{"compound": "GaAs", "system": "interstitial W atom, charge +3, spin 3/2, about Td symmetry, nucleus: Ga with 4 As at 2.44 to 2.47 Å, 6.23 Å from the atom with the most spin, mean of 12 alike", "method": "PBEsol on HSE06 geometries", "Voronoi atomic spin population ρ [electrons]": 0.003}
{"compound": "3C-SiC:Mg (F-43m, [Mg] = 3.0×10²¹ cm⁻³, 6.25% of Si sites)", "system": "periodic array of neutral dopants, at the undoped r2SCAN lattice, no spin-orbit coupling", "method": "LAK on r2SCAN geometries", "remark": "not checked against measurements; its carriers are neither clearly free nor bound", "magnetic moment per dopant atom [μ_B]": 2, "Mg magnetic moment [μ_B]": 0.06, "magnetization on the sites adjacent to Mg [μ_B]": 0.75}
{"compound": "Al(CH3)ClI* → AlClI* + CH3* on the Al/Cu-terminated η2-CuAl(001) surface, indexed with b < c < a", "method": "harmonic transition-state theory on RPBE//rev-vdW-DF2", "remark": "no saddle was found on the path", "log10 k_fwd (s⁻¹) at 200 °C": 7.4, "log10 k_fwd (s⁻¹) at 300 °C": 8.6, "log10 k_fwd (s⁻¹) at 400 °C": 9.4, "300 °C reverse rate constant per site at unit coverages, log10(k/s⁻¹)": 11.1, "base-10 logarithm of the reactive sticking coefficient at 300 °C": 0.0}
{"compound": "the gas-phase dissociative electron attachment e⁻ + CrO2(OiPr)2 → CrO2(OiPr) + OiPr⁻", "method": "PBE0-D3(BJ)//ωB97X-D3(BJ)", "remark": "not checked against measurements; the double hybrid and the other functionals disagree", "0 K thermochemical limit for the reaction [eV]": 1.36}
{"compound": "amorphous multicomponent oxide with In, Ga and Zn cations in a mole ratio of 1:4:1", "system": "O atom (neighbours Ga at 1.93 Å (which has 4 O), Ga at 1.94 Å (4 O), In at 2.33 Å (5 O), In at 2.41 Å (5 O); 2.8 Å from the defect) at an O vacancy (charge +2; the missing O was bonded to 3 Ga; nearest metals Ga at 1.7 Å, Ga at 2.3 Å, Ga at 2.3 Å, Ga at 3.4 Å and Ga at 3.6 Å)", "method": "LAK ΔSCF on r2SCAN geometries", "remark": "not checked against measurements; a learned potential made the glass; without the cell's charged background, about 0.2 eV higher per unit of positive charge", "O 1s core-level binding energy shift relative to the O average in the defect-free film [eV]": 0.71}
{"compound": "rutile GeO2", "space_group": "P42/mnm, No. 136", "system": "defect pair of an As atom occupying a Ge lattice site and a N atom occupying an O lattice site, in its lowest form at each charge", "method": "HSE06 hybrid DFT", "remark": "not checked against measurements", "V_rel (q = 0) [Å^3]": 0.6, "rate of change of formation energy with (001) in-plane biaxial tensile strain at charge 0 [meV/%]": -22, "formation energy change per unit tensile strain under [100] uniaxial stress, defect charge 0 [meV/%]": -6}
{"compound": "aqueous Si–N cleavage of the Si(NH2)F2-N(SiH3)2 cluster model of SiN_x with water as the reactant and NH3 as the promoter", "system": "3 further explicit waters, etchant at 1 mol/L, an alternative to the lowest path found, associative path", "method": "ωB97M-V/SMD//B3LYP-D4", "remark": "this method missed its lab check; ωB97M-V's Si-N barriers are far below those from measured etch rates", "overall free-energy barrier ΔG‡ (25 °C, largest climb from the reactants or any earlier minimum) [kJ/mol]": 38.0}
{"compound": "the gas-phase ligand exchange WCl5 + GeH4 → WHCl4 + GeH3Cl", "method": "PW6B95-D3(BJ)//ωB97X-D3(BJ)", "remark": "not checked against measurements; strong spin-orbit coupling is left out", "H(products) − H(reactants) at 298 K [kJ/mol]": 22.0}